Task: estimate the DFT (r2SCAN) result for Ba3Au2Sc2O5 (space group I4/mmm).
Answer: heat of formation -2.76 eV atom⁻¹